- IrNiCu2 (P4mm): vdW-DF3-opt1 calculated band gap 0.0 eV
- Zn3TeS2 (#24), +3% biaxial (001) strain at constant perpendicular cell length: r2SCAN meta-GGA (remark: doubtful: two programs disagree under PBEsol) strain energy E_s 16.90 meV atom⁻¹
- TaMoSi (#69): r2SCAN+SOC atomic volume 15 Å³ per atom
- CsAuZnSe2 (Cmme): HLE17 m_e* 0.38 m_e
- Pb2SnSiAs4 (#82): HSE06 hybrid DFT heat of formation 0.0 eV atom⁻¹
- Zr4Se7S (Cm): r2SCAN+rVV10 heat of formation -1.6 eV atom⁻¹
- TiZrBi (#139): PET-OMAD-S (machine-learned potential) atomic volume 22 Å³ per atom
- HfO2 (#137), +1% axial strain in the [110] direction: DFT (PBEsol) lowest optical phonon frequency at Γ (imaginary shown as negative) 64.23 cm-1, one-third of the trace of the high-frequency dielectric tensor 5.183, κ_l,avg (300 K) 3.731 W m⁻¹ K⁻¹, lattice thermal conductivity κ_⊥ (normal to c) at room temperature 4.023 W m⁻¹ K⁻¹, c-axis lattice thermal conductivity at room temperature 3.149 W m⁻¹ K⁻¹, κ_l,avg (300 K, no isotope scattering) 3.734 W m⁻¹ K⁻¹; vs observed: unstrained HfO2 (phase not stated): electronic permittivity = 4 (from refractive index squared), thermal conductivity = 1.14 W/(m K) (298 to 698 K), thermal conductivity = 1.67 W/(m K) (311 K)
- LiZnSO4F (#15): r2SCAN meta-GGA atomic volume 11 Å³ per atom
- RbLiCd3O4 (#8): GW (G₀W₀@HSE06) calculated lowest direct band-gap energy E_dir 2.336 eV
- Ga2Al2N3As (#35), cell parameters taken from Ga2Al2N3P: HSE06 hybrid DFT calculated lowest direct band-gap energy E_dir 0.397 eV
- HfZr3C (#221): TM density of states N(E) averaged over approximately E_F ± 0.2 eV 1.182 states/eV per atom
- Ba2Au2Sn (#12): r2SCAN meta-GGA density of states N(E) averaged over approximately E_F ± 0.4 eV 0.361 states/eV per atom
- Sr2MgP2 (#36): DFT (PBEsol) (remark: without LO-TO splitting) highest optical phonon frequency at Γ 327 cm-1
- Sr3CuAg2As3 (#155): r2SCAN meta-GGA density of states N(E) averaged over approximately E_F ± 0.2 eV 0.131 states/eV per atom
- BiN2F5 (#71), shear strain of +1.2% between the [010] and [100] directions: HSE06+D3(BJ) (remark: doubtful: the differences between the cells may be largely numerical noise or rounding; without LO-TO splitting) highest optical phonon frequency at Γ 2480 cm-1